Simulation summary

Sb_{Ga} in 3C-GaP (charge +2) was studied in DFT (r2SCAN), where its distance from Sb to P (the 4 nearest P) equals 2.50 Å and its stretching force constant between Sb and P (the 4 nearest P) equals 7.1 eV/Å².